{"formula": "tetragonal KAg2VO4", "sg": "I-42m", "case": "neutral vanadium-on-silver antisite defect, supercell size: 32 atoms", "xc": "HSE06 hybrid DFT", "remark": "doubtful", "calculated widest gap near the Fermi level [eV]": 1.079}
{"formula": "trigonal Cd3ZnS3Te", "sg": "P3m1", "case": "Mn_Zn, 1 in every 4 substituted", "xc": "HSE06 hybrid DFT", "calculated widest gap near the Fermi level [eV]": 0.705, "calculated gap between filled and empty levels [eV]": 0.705, "net spin moment of the cell [μB]": 5, "largest spin moment on one atom [μB]": 4.505}